Computed values

ZrCoSiH (space group P4/nmm) | r²SCAN | formation enthalpy -0.71 eV/atom
CdPtSn2O6 (space group Cmmm) | r²SCAN | formation enthalpy -1.46 eV/atom
Sc5Cu2 (space group C2/c) | r²SCAN | formation enthalpy -0.13 eV/atom
CsK2LaV2O8 (space group P21/m) | r²SCAN | formation enthalpy -2.80 eV/atom
K3Ba2UTe6 (space group C2/m) | r²SCAN+rVV10 | formation enthalpy -1.47 eV/atom
HfFeRuGa (space group I-4m2) | r²SCAN | formation enthalpy -0.37 eV/atom
NbV2In (space group P4/mmm) | r²SCAN | formation enthalpy -0.10 eV/atom
AgNpH2Cl8 (space group P-1) | r²SCAN+rVV10 | formation enthalpy -1.25 eV/atom
TaNb2Se2S4 (space group P3m1) | r²SCAN+rVV10 | formation enthalpy -1.11 eV/atom
Ca2LaRh9 (space group R-3m) | r²SCAN | formation enthalpy -0.39 eV/atom
Ti3Co2Ir (space group P-3m1) | r²SCAN | formation enthalpy -0.63 eV/atom
Rb2CeSe3 (space group C2/m) | r²SCAN+rVV10 | formation enthalpy -1.72 eV/atom
Y3TiAl8 (space group R3m) | r²SCAN | formation enthalpy -0.50 eV/atom
LiCoC4O4 (space group P-43m) | r²SCAN | formation enthalpy -0.85 eV/atom
La2Pd6Cu (space group C2/m) | r²SCAN | formation enthalpy -0.69 eV/atom
Sr2Cu4BiAs3 (space group P-4m2) | r²SCAN | formation enthalpy -0.52 eV/atom